Relaxed structures from a DFT study of S on C's site next to S on C's site in C (Fd-3m)

They can include metastable forms, forms that only their symmetry keeps from distorting, and reference structures, such as a clean host or a free molecule. Many lattices were held, and may come from another functional. Learned potentials proposed many of the starting structures, and made any amorphous part.

A supercell with the defect (214 C and 2 S atoms, charge -2), relaxed in r2SCAN:
216
Lattice="0 0 10.6793 0 -10.6793 0 10.6793 0 0" pbc="T T T"
C 5.814 -8.464 0.424
C 4.02 -6.669 0.443
C 7.579 -6.689 0.425
C 2.245 -4.888 0.446
C 5.788 -4.898 0.437
C 9.355 -4.91 0.442
C 4.018 -3.113 0.445
C 7.559 -3.129 0.442
C 5.795 -1.336 0.443
C 7.588 -10.326 0.509
C 0.542 -10.161 0.542
C 4.025 -10.233 0.453
C 9.365 -8.509 0.534
C 2.276 -8.429 0.486
C 0.51 -6.621 0.507
C 0.456 -3.133 0.456
C 9.306 -1.429 0.543
C 2.242 -1.341 0.453
C 6.698 -9.36 1.333
C 4.914 -7.567 1.325
C 8.472 -7.575 1.34
C 3.127 -5.782 1.34
C 6.684 -5.793 1.321
C 10.264 -5.791 1.336
C 1.345 -4.011 1.344
C 4.901 -4.006 1.333
C 8.462 -4.018 1.332
C 3.126 -2.226 1.34
C 6.677 -2.235 1.342
C 4.908 -0.446 1.337
C 3.144 -9.337 1.355
C 10.311 -9.306 1.419
C 1.356 -7.53 1.355
C 10.242 -2.258 1.366
C 8.437 -0.522 1.42
C 1.359 -0.447 1.359
C 2.248 -10.233 2.247
C 5.794 -10.237 2.226
C 4.023 -8.454 2.229
C 7.574 -8.459 2.223
C 2.246 -6.67 2.245
C 5.793 -6.676 2.213
C 9.359 -6.673 2.223
C 0.446 -4.889 2.244
C 4.01 -4.893 2.222
C 7.57 -4.901 2.215
C 2.231 -3.115 2.23
C 5.786 -3.119 2.221
C 9.353 -3.139 2.247
C 0.453 -1.341 2.241
C 4.013 -1.335 2.227
C 9.368 -10.249 2.264
C 0.486 -8.429 2.274
C 7.558 -1.373 2.276
C 1.355 -9.337 3.143
C 4.897 -9.344 3.11
C 8.462 -9.347 3.124
C 3.125 -7.559 3.125
C 6.675 -7.565 3.103
C 10.245 -7.554 3.131
C 1.34 -5.782 3.126
C 4.896 -5.783 3.106
C 8.46 -5.783 3.106
C 3.117 -4.005 3.117
C 6.676 -4.007 3.106
C 10.24 -4.008 3.132
C 1.341 -2.227 3.126
C 4.896 -2.227 3.113
C 8.455 -2.245 3.139
C 6.672 -0.455 3.127
C 10.244 -0.451 3.14
C 3.123 -0.445 3.123
C 0.453 -10.233 4.025
C 4.002 -10.234 4.002
C 7.56 -10.233 4.004
C 2.23 -8.453 4.022
C 5.772 -8.45 3.986
C 9.346 -8.448 4.01
C 0.444 -6.669 4.019
C 4.001 -6.671 4
C 7.561 -6.666 3.987
C 2.223 -4.893 4.01
C 5.781 -4.889 3.991
C 9.345 -4.891 4.004
C 0.445 -3.114 4.016
C 4.003 -3.114 4.003
C 7.564 -3.12 4.004
C 2.227 -1.335 4.012
C 5.778 -1.335 4.004
C 9.347 -1.339 4.021
C 3.11 -9.344 4.897
C 6.645 -9.336 4.864
C 10.23 -9.341 4.908
C 1.325 -7.567 4.914
C 4.876 -7.556 4.876
C 8.439 -7.551 4.876
C 3.106 -5.783 4.896
C 6.663 -5.77 4.872
C 10.228 -5.776 4.892
C 1.333 -4.007 4.9
C 4.889 -4.001 4.889
C 8.449 -3.994 4.883
C 3.113 -2.226 4.896
C 6.67 -2.225 4.888
C 10.237 -2.224 4.906
C 1.337 -0.445 4.908
C 4.882 -0.445 4.882
C 8.451 -0.44 4.901
C 7.511 -8.438 5.73
C 5.749 -6.656 5.749
C 2.226 -10.237 5.794
C 5.755 -10.232 5.755
C 9.333 -10.215 5.793
C 0.424 -8.463 5.813
C 3.986 -8.45 5.771
C 2.213 -6.676 5.792
C 9.329 -6.651 5.766
C 0.438 -4.897 5.787
C 3.991 -4.889 5.78
C 7.554 -4.861 5.752
C 2.221 -3.119 5.785
C 5.778 -3.106 5.777
C 9.34 -3.112 5.782
C 0.443 -1.336 5.794
C 4.005 -1.335 5.778
C 7.553 -1.334 5.774
C 4.864 -9.336 6.645
C 8.374 -9.308 6.608
C 6.615 -7.526 6.615
C 8.423 -5.727 6.624
C 6.633 -0.445 6.633
C 1.333 -9.36 6.698
C 3.103 -7.564 6.674
C 10.193 -7.558 6.681
C 1.321 -5.793 6.683
C 4.873 -5.77 6.663
C 3.106 -4.007 6.676
C 6.662 -3.985 6.662
C 10.23 -4.005 6.669
C 1.342 -2.235 6.677
C 4.887 -2.225 6.67
C 8.45 -2.22 6.669
C 3.127 -0.454 6.671
C 10.231 -0.447 6.69
C 7.494 -10.245 7.494
C 5.73 -8.438 7.511
C 9.119 -8.297 7.451
C 7.456 -6.542 7.456
C 0.51 -10.324 7.588
C 4.005 -10.233 7.56
C 2.224 -8.458 7.574
C 0.426 -6.688 7.578
C 3.988 -6.666 7.56
C 2.215 -4.901 7.569
C 5.752 -4.86 7.553
C 9.335 -4.883 7.552
C 0.443 -3.129 7.558
C 4.004 -3.12 7.564
C 7.56 -3.105 7.559
C 2.276 -1.372 7.558
C 5.774 -1.334 7.552
C 9.329 -1.32 7.564
C 8.27 -7.357 8.269
C 6.608 -9.309 8.375
C 4.876 -7.552 8.439
C 6.624 -5.727 8.424
C 4.882 -3.994 8.449
C 10.245 -2.243 8.447
C 1.42 -0.522 8.437
C 8.392 -0.426 8.392
C 3.124 -9.347 8.462
C 1.34 -7.575 8.472
C 3.106 -5.783 8.46
C 10.22 -5.79 8.453
C 1.333 -4.018 8.461
C 8.451 -3.996 8.451
C 3.139 -2.245 8.455
C 6.668 -2.22 8.45
C 4.901 -0.441 8.451
C 10.584 -9.675 8.728
S 9.014 -9.183 9.009
C 7.454 -8.3 9.118
C 5.793 -10.215 9.333
C 4.011 -8.448 9.345
C 5.767 -6.651 9.328
C 9.268 -6.666 9.267
C 4.004 -4.891 9.344
C 7.552 -4.883 9.334
C 5.782 -3.112 9.339
C 9.349 -3.118 9.349
C 0.542 -1.429 9.306
C 4.022 -1.339 9.347
C 7.563 -1.32 9.329
C 2.265 -10.248 9.367
C 0.535 -8.508 9.365
C 2.224 -6.673 9.358
C 0.443 -4.91 9.354
C 2.247 -3.138 9.352
C 9.935 -7.869 9.935
S 10.084 -0.285 10.084
C 4.908 -9.342 10.23
C 3.131 -7.554 10.245
C 6.683 -7.56 10.193
C 4.893 -5.777 10.227
C 8.453 -5.791 10.22
C 3.133 -4.007 10.24
C 6.669 -4.005 10.23
C 10.239 -4.016 10.238
C 1.366 -2.258 10.242
C 4.906 -2.224 10.237
C 8.447 -2.243 10.245
C 3.14 -0.451 10.244
C 6.69 -0.447 10.232
C 1.42 -9.306 10.311
C 1.337 -5.79 10.264
C 8.726 -9.675 10.582
